{"compound": "ZrPt7Si2", "space_group": "I4/mmm", "system": "(100) surface, 7.9 Å film", "method": "HSE06", "remark": "doubtful: it includes the strain energy of another functional's geometry", "γ_surf [J m⁻²]": 2.01}
{"compound": "Mn-Fe-Ga compound Mn5Fe5Ga2", "space_group": "C2/m", "method": "AM05", "remark": "doubtful", "DOS within ~0.4 eV of EF [states/eV per atom]": 0.989, "degree of spin polarisation around EF [%]": 2.54, "maximum local spin moment [μ_B]": 1.845}
{"compound": "Cs4FeO3", "space_group": "P-1", "system": "neutral O interstitial, 32-atom cell, from the pure elements", "method": "GGA-PBEsol", "E_f [eV]": -2.92}
{"compound": "Heusler ZrNi2Ga", "space_group": "Fm-3m", "method": "PBEsol+DMFT", "highest long-lived on-site d-electron moment in the paramagnetic (PM) phase [μ_B]": 0.105, "max. d-shell μ_inst [μ_B]": 1.015, "quasiparticle mass enhancement factor m*/mb": 1.280}
{"compound": "Ca-Ag compound Ca5Ag", "space_group": "P4/mmm", "method": "PET-OMAD-S (machine-learned potential)", "atomic volume [A^3/atom]": 34.9}
{"compound": "BeGeSb2(110)", "space_group": "I-42d", "system": "10.3 Å thick film", "method": "HSE06", "CBM depth below vacuum [eV]": 4.49}
{"compound": "Ti4GaC2S", "space_group": "P-6m2", "system": "Zn on the Ga site, 1 out of 4", "method": "r²SCAN", "unit-cell parameter a [angstrom]": 3.134, "unit-cell parameter c [angstrom]": 12.30, "mean distance between the dopant and its 12 nearest neighbours [angstrom]": 2.985, "change in cell volume per atom [%]": 0.200}
{"compound": "Ti2SiN", "space_group": "P63/mmc", "system": "Bi substituting for Si, 1 in 8", "method": "r2SCAN+SOC", "ΔE_sub [eV]": 2.47}
{"compound": "Fe-Pt-Ni compound FePt2Ni8", "system": "(100) slab, film thickness ~12 Å, plane indexed on the ordered lattice, Pd replacing the outermost Pt atoms", "method": "GGA-PBEsol", "DOS within ~0.2 eV of EF [states/eV per atom]": 1.153, "degree of spin polarisation around EF [%]": -69.17, "maximum local spin moment [μ_B]": 2.815}
{"compound": "Cr-Al compound CrAl4", "system": "(101) slab, ~12 Å thick ({215} of the parent tetragonal lattice), outermost Al replaced by Ga", "method": "rMS-RPBEl", "DOS within ~0.2 eV of EF [states/eV per atom]": 0.478, "degree of spin polarisation around EF [%]": -17.96, "maximum local spin moment [μ_B]": 2.907}
{"compound": "AcZnAsO(101)", "space_group": "P4/nmm", "system": "7.6 Å thick film", "method": "BEEF-vdW", "theoretical smallest valence-to-conduction band gap at the same k-point [eV]": 0.590}
{"compound": "Pb4Sn3Se2Te5", "space_group": "Cm", "system": "Sb on the Pb site (site 4 of 4), 1 out of 12", "method": "r²SCAN", "lattice parameter b [angstrom]": 4.452, "mean distance between the dopant and its 6 nearest neighbours [angstrom]": 3.160}